{"compound": "amorphous oxide of In and Ga in the atomic ratio 1:5", "system": "In atom (bonded to 5 O; 3.74 Å from the defect) at interstitial H (charge -1; as H on metal; nearest metals Ga at 1.6 Å, In at 2.5 Å, Ga at 3.0 Å, Ga at 3.2 Å and Ga at 3.5 Å)", "method": "LAK on r²SCAN geometries", "remark": "such values missed their lab check, which had only other elements; a learned potential made the glass; usually not the lowest form at this charge", "quadrupole coupling C_Q of ¹¹⁵In [MHz]": 352}
{"compound": "Cl occupying the oxygen site in a-InGaZnO₄ cooled from the melt at 270 K/ps", "system": "where the host O had one 1.82 Å bond to Ga and two bonds to In of 2.14 and 2.32 Å", "method": "HISS", "remark": "a learned potential made the glass; not checked against measurements; one site in one model; includes a lasting rearrangement of the glass", "reaction energy of filling the O vacancy (negative if favourable) (from ½Cl2, charge 0 when empty and +1 when filled, Fermi level at the conduction band minimum) [eV]": -1.83, "reaction energy of filling the O vacancy (negative if favourable) (from ½Cl2, charge +2 when empty and +1 when filled, Fermi level at the conduction band minimum) [eV]": -2.36}
{"compound": "amorphous oxide with a metal composition of In:Ga:Zn = 4:2:3", "system": "In atom (bonded to 5 O; 3.44 Å from the defect) at an O vacancy (charge 0; the missing O was bonded to 1 In, 1 Ga and 1 Zn; nearest metals In at 1.4 Å, Zn at 1.9 Å, Zn at 2.7 Å, Ga at 3.1 Å and In at 3.4 Å)", "method": "HSE06 on r²SCAN geometries", "remark": "such values missed their lab check, which had only other elements; a learned potential made the glass", "quadrupole coupling C_Q of ¹¹⁵In [MHz]": 225}
{"compound": "Al(111) with 3.6×10¹⁴ Cl/cm² on its terrace", "system": "etch step *AlCl2 + *Cl → AlCl3(g) (the Al is an adatom, and takes Cl from the terrace), 1.10 nm^2 surface supercell", "method": "r²SCAN+rVV10", "zero-point correction to the activation barrier [eV]": -0.01}
{"compound": "amorphous SiO2 with 4.1 OH per nm²", "system": "reaction C2H2N3* + H* → triazole at a full inhibitor layer of 1,2,4-triazole (bound by triazole + OH* → C2H2N3* + H2O; 3.4 per nm²), 1.45 nm² cell", "method": "transition-state theory on rev-vdW-DF2//r²SCAN+rVV10", "remark": "r2SCAN+rVV10 missed its lab check on layers' densities and losses; a lower path may exist; one patch of a glass that a learned potential made; the products lie above the transition state; the slab has a lower form", "Arrhenius activation energy of the forward reaction (250 °C) [eV]": 0.90, "log10 of the rate constant of the forward reaction in s⁻¹ (250 °C)": 4.0}
{"compound": "reaction SiH2OCH(CH2N(CH3)2)(CH3)* → dmap* + SiH2* on Ni/Si-terminated NiSi(010) (axes b < a < c)", "system": "dmap: 1-dimethylamino-2-propoxide", "method": "optB88-vdW//rev-vdW-DF2", "remark": "not checked against measurements", "reaction energy (each species adsorbed separately) [eV]": -0.74}
{"compound": "KCu₄As₂", "space_group": "R3̄m, no. 166", "system": "geometry optimized at the r²SCAN level", "method": "HSE06 + Boltzmann transport with a constant mean free path", "remark": "the same calculation in r2SCAN missed its lab check; the mean Hall coefficient's sign depends on the scattering that is assumed; so anisotropic that a polycrystal's value can lie far from the mean; numerically unsure, as it hardly conducts in one direction", "apparent carrier density from the size of the mean Hall coefficient at 295 K [×10²² cm⁻³]": 0.607}
{"compound": "amorphous Si3N4 with 4.3 NH2 and 4.3 NH per nm²", "system": "reaction N-H* + HfCp2Me2 → N-Hf(C5H5)2Me* + CH4 (HfCp2Me2 = bis(cyclopentadienyl)dimethylhafnium) at a full inhibitor layer of acetic acid (bound by AcOH + NH2* → C2H3O2* + NH3; 4.3 per nm²), 1.16 nm² cell, gas at 10 Pa", "method": "transition-state theory on optB88-vdW//r²SCAN+rVV10", "remark": "not checked against measurements; from a constrained structure, not a true saddle; its edge-sharing tetrahedra may be unusually reactive; one patch of a glass that a learned potential made; the slab has a lower form; with estimated vibrations", "Arrhenius activation energy of the reaction from the adsorbed state (250 °C) [eV]": 1.87, "log10 of the rate constant of the reaction from the adsorbed state in s⁻¹ (250 °C)": -7.1, "log10 of the reverse rate constant in s⁻¹ (250 °C)": 8.4, "log10 of the reaction probability per collision (250 °C)": -15.6}
{"compound": "amorphous oxide with a metal composition of In:Ga:Zn = 10:1:1", "system": "In atom (neighbours O at 2.19, 2.20, 2.21, 2.22, 2.24 and 2.33 Å; nearest metal Zn at 3.02 Å; 4.65 Å from the defect) at an O vacancy (charge +1; the missing O was bonded to 3 In and 1 Zn; nearest metals In at 2.2 Å, In at 2.2 Å, Zn at 2.7 Å, In at 2.8 Å and Zn at 3.7 Å)", "method": "LAK on r²SCAN geometries", "remark": "not checked against measurements; a learned potential made the glass; the isotropic part lacks core polarization; this form is never the stable one in HSE06", "isotropic ¹¹⁵In hyperfine coupling [MHz]": 114, "principal ¹¹⁵In hyperfine value (smallest in size) [MHz]": 108, "principal ¹¹⁵In hyperfine value (middle in size) [MHz]": 109, "principal ¹¹⁵In hyperfine value (largest in size) [MHz]": 126}
{"compound": "amorphous In-Ga-Zn oxide (In:Ga:Zn = 1:2:1)", "system": "O atom (bonded to 3 Zn; 3.12 Å from the defect) at an O vacancy (charge 0; the missing O was bonded to 1 In, 2 Ga and 1 Zn; nearest metals Ga at 1.6 Å, In at 1.6 Å, Zn at 1.9 Å, Ga at 3.2 Å and Ga at 3.2 Å)", "method": "HSE06 on r²SCAN geometries", "remark": "such values missed their lab check; a learned potential made the glass; includes a lasting rearrangement of the glass", "quadrupole coupling C_Q of ¹⁷O [MHz]": 4.11}
{"compound": "an isolated pair of neutral Ge and I atoms", "system": "lowest electronic state found, relative to the separate atoms", "method": "scalar-relativistic LDA", "remark": "not checked against measurements", "interaction energy (2.2 Å apart) [eV]": -3.234}
{"compound": "Li2Pt", "space_group": "P6/mmm", "method": "r²SCAN", "remark": "not checked against measurements; the lattice has imaginary phonons at 295 K in one or more functionals", "Fermi surface area summed over both spins [Å⁻²]": 23.0, "mean Fermi velocity [×10⁵ m/s]": 9.67, "density of states at the Fermi level [states/(eV atom)]": 0.218}
{"compound": "W(110), with half a layer of O in threefold hollows (2×1)", "system": "reaction SiMe3(NMe2) → SiMe3* + NMe2* (dissociative adsorption), 1.13 nm² cell", "method": "rev-vdW-DF2//r²SCAN+rVV10", "remark": "not checked against measurements", "adsorption energy before reaction (negative if bound) [eV]": -0.67, "reaction energy (from the separated reactants to the product) [eV]": -1.26, "reaction energy (from the separated reactants to the product, at the best site found) [eV]": -1.66}
{"compound": "diamond cubic Si", "space_group": "Fd-3m", "system": "Sn on Si's site next to a vacancy of Si, net spin 2 μB at charge 0 and 1 μB at charge -1", "method": "HSE", "remark": "it has rearranged away from the named sites; the spin is unsure; such values missed their lab check", "relaxation energy (charge 0, from the geometry of charge -1) [eV]": 0.05, "Huang Rhys factor (charge 0, from the geometry of charge -1)": 2.0, "effective phonon energy (charge 0, along the 0/-1 configuration coordinate) [meV]": 25, "relaxation energy (charge -1, from the geometry of charge 0) [eV]": 0.05, "Huang Rhys factor (charge -1, from the geometry of charge 0)": 2.0, "effective phonon energy (charge -1, along the 0/-1 configuration coordinate) [meV]": 25}
{"compound": "bare Ru(0001) versus amorphous HfO2 with 6.7 OH per nm²", "system": "initial uptake of tetrakis(tert-butoxo)hafnium after the inhibitor 3-hexyne (100 Pa; a layer with a one-molecule gap in each cell wherever it stays), precursor at 10 Pa", "method": "transition-state theory on r²SCAN+rVV10 (no better than guessing on published processes)", "remark": "this method missed its lab check on sticking probabilities; first steps on ideal surfaces, not a film's selectivity; one patch of a glass that a learned potential made; this approach missed its lab check on selectivity; uptake on Ru(0001) is rough", "log10 of the uptake rate on Ru(0001) over that on HfO2 (150 °C)": -14.7, "log10 of the uptake rate on Ru(0001) over that on HfO2 (250 °C)": -13.7, "log10 of the uptake rate on Ru(0001) over that on HfO2 (350 °C)": -13.0}
{"compound": "[Ir(NH₃)(H₂O)₅]³⁺(aq) ⇌ [Ir(NH₃)(OH)(H₂O)₄]²⁺(aq) + H⁺(aq)", "method": "ωB97M-V/SMD//B3LYP-D4 with no outer waters and a literature proton hydration energy", "remark": "this method missed its lab check; the method's mean absolute error on like measurements is 4.1 log units", "pKa at 25 °C": -3.1, "standard Gibbs energy of reaction at 25 °C [kJ/mol]": -17.5}
{"compound": "adsorbed TaBr₃ on Si-terminated TaSi₂(101̄2)", "method": "detailed balance with unit sticking on optB88-vdW//rev-vdW-DF2", "remark": "the same calculation in rev-vdW-DF2 missed its lab check on binding energies; the surface itself rearranges", "log10 of the desorption rate constant in s⁻¹ (200 °C)": -28.2, "log10 of the desorption rate constant in s⁻¹ (300 °C)": -20.0, "log10 of the desorption rate constant in s⁻¹ (400 °C)": -14.3}
{"compound": "gas-phase reaction TaBr₅ + HCl → TaBr₄Cl + HBr", "method": "PBE0-D3(BJ)//ωB97X-D3(BJ)", "remark": "the same calculation in ωB97M-V missed its lab check on transition metals' reaction enthalpies", "reaction enthalpy at 298 K [kJ/mol]": -1.4}
{"compound": "rutile tin dioxide", "space_group": "P4₂/mnm, no. 136", "system": "vacancy–Al defect pair (Vac_O–Al_Sn), charge +2, spin 1/2, about Cs symmetry, nucleus: Sn with 6 O at 2.02 to 2.24 Å, 2.24 Å from the atom with the most spin", "method": "DD-PBE0 on HSE06 geometries", "net spin on the atom (in its Voronoi cell) [electrons]": -0.006}
{"compound": "splitting of the silicon–hydrogen bond of SiH₂(GeH₃)–H (a cluster mimicking SiGe) by the OH⁻ anion in water", "system": "extra explicit waters: 3, etchant: 1 M, mechanism: associative, path: alternative to the lowest found", "method": "ωB97M-V/C-PCM//B3LYP-D4", "remark": "this method missed its lab check", "Gibbs energy barrier at 25 °C (largest rise from the reactants or any minimum reached first) [kJ/mol]": 77.4}
{"compound": "second intermediate (IM2) in Si-N bond cleavage by HF(aq) in silicon nitride modeled as the cluster Si(NHSiH₃)(OH)₂-NHSiH₃", "system": "3 further explicit waters, etchant at 1 mol/L, associative path; at this point: adduct", "method": "B3LYP-D4/C-PCM", "Si-N distance (bond to the leaving group) [Å]": 2.034, "Si-F distance (new bond) [Å]": 1.711, "angle between the new bond and the bond to the leaving group [degrees]": 175}
{"compound": "amorphous Ta2O5 with 4.7 OH per nm²", "system": "reaction O-H* + MoCl5 → O-MoCl4* + HCl at a full inhibitor layer of butylphosphonic acid (bound by BuPO3H2 + OH* → PC4H10O3* + H2O; 4.7 per nm²), less one molecule per cell,, 1.27 nm² cell", "method": "optB88-vdW//r²SCAN+rVV10", "remark": "not checked against measurements; one patch of a glass that a learned potential made; other bonds change too; the reference layer relaxed to a lower form; the separated products may be too high; the slab has a lower form", "reaction energy (from the separated reactants to the separated products) [eV]": 0.36}
{"compound": "Mo₃Al", "space_group": "Pm3̄n, no. 223", "system": "antisite Al on the Mo sublattice (Al_Mo)", "method": "RPBE + dilute-defect thermodynamics", "remark": "not checked against measurements", "effective formation energy at low temperature (stoichiometric crystal) [eV]": 1.26}
{"compound": "amorphous oxide with a metal composition of In:Ga:Zn = 2:1:3", "system": "O atom (bonded to 3 In and 1 Zn; 2.70 Å from the defect) at interstitial H (charge -1; as H on metal; nearest metals Zn at 1.6 Å, Zn at 1.9 Å, Zn at 2.1 Å, Zn at 2.3 Å and Zn at 3.0 Å)", "method": "LAK on r²SCAN geometries", "remark": "such values missed their lab check; a learned potential made the glass; usually not the lowest form at this charge", "quadrupole coupling C_Q of ¹⁷O [MHz]": 1.53}
{"compound": "HfO₂(1̄11) (monoclinic, chlorinated surface, 9.2 Cl/nm²)", "system": "reaction Hf* + 4 Cl* + 2 HI(g) → Hf vacancy + HfCl2I2(g) + 2 HCl(g) at a top Hf atom (originally bonded to 4 O and 3 Cl), 1.31 nm^2 surface supercell", "method": "r²SCAN+rVV10", "remark": "this method missed its lab check on which materials etch; includes the strain of a crowded layer; may include a rearrangement of the surface", "overall reaction energy per atom removed [eV]": 1.79}
{"compound": "bare C54-TiSi₂(001) substrate against an amorphous SiO₂ substrate with 4.1 × 10¹⁴ OH/cm²", "system": "initial uptake of MoOF4 with no inhibitor, p_precursor = 10 Pa", "method": "transition-state theory on r²SCAN+rVV10 (no better than guessing on published processes)", "remark": "this method missed its lab check on sticking probabilities; first steps on ideal surfaces, not a film's selectivity; one patch of a glass that a learned potential made; the slab has a lower form; this approach missed its lab check on selectivity; uptake on TiSi2(001) may be too high", "log10 of the uptake rate on TiSi2(001) over that on SiO2 (250 °C)": 0.0, "log10 of the uptake rate on TiSi2(001) over that on SiO2 (400 °C)": 0.5, "log10 of the uptake rate on TiSi2(001) over that on SiO2 (550 °C)": 1.1}
{"compound": "the gas-phase dissociative ionization e⁻ + Rh(Me-amd)(C2H4) → Rh(C2H4) + Me-amd⁺ (rearranged) + 2 e⁻", "system": "Me-amd: N,N'-dimethylacetamidinato", "method": "r²SCAN-D4//ωB97X-D3(BJ)", "remark": "not checked against measurements", "thermochemical threshold energy at 0 K [eV]": 11.42}
{"compound": "the reaction Mo(CO)6* + O* → Mo(CO)5* + CO2* on Mo(111)", "method": "harmonic transition-state theory on r²SCAN+rVV10//rev-vdW-DF2", "remark": "the same calculation in rev-vdW-DF2 missed its lab check on barriers", "log10 of the backward rate constant in s⁻¹ (300 °C, per site at unit coverages)": -3.1}
{"compound": "amorphous oxide of In and Zn in the atomic ratio 5:1", "system": "In atom (bonded to 5 O; 3.59 Å from the defect) at an O vacancy (charge 0; the missing O was bonded to 1 In and 2 Zn; nearest metals In at 1.7 Å, Zn at 1.7 Å, Zn at 2.6 Å, In at 3.5 Å and In at 3.6 Å)", "method": "r²SCAN", "remark": "not checked against measurements; a learned potential made the glass; with the core hole its sign may differ", "initial-state In 1s binding-energy shift (relative to its element's mean in the defect-free film) [eV]": 0.19, "initial-state In 1s binding-energy shift (relative to the same atom without the defect) [eV]": 0.15}
{"compound": "the gas-phase dissociative ionization e⁻ + RuO(OH) → Ru(OH) + O⁺ + 2 e⁻", "method": "CCSD(T)//ωB97X-D3(BJ)", "remark": "not checked against measurements; some of this molecule's thresholds have a large triples correction; a ground state's spin is unsure", "thermochemical threshold energy at 0 K [eV]": 19.05}
{"compound": "GaMe adsorbed on bare Cu(111)", "system": "coverage 1.14 × 10¹⁴ cm⁻², molecular state", "method": "vdW-DF2", "remark": "the same calculation in r2SCAN+rVV10 missed its lab check", "adsorption energy (negative if bound) [eV]": -1.51}
{"compound": "fourth intermediate in the aqueous cleavage of the Si-N bond of SiF2-NH in the ring SiF2NH(SiH2NH)2 (a cluster model of silicon nitride) by acid hydrolysis with H3O⁺", "system": "3 further explicit waters, etchant at 1 mol/L, associative path; at this point: adduct", "method": "B3LYP-D4/C-PCM", "Si-N distance (bond to the leaving group) [Å]": 1.752, "Si-O distance (new bond) [Å]": 1.668, "angle between the new bond and the bond to the leaving group [degrees]": 122}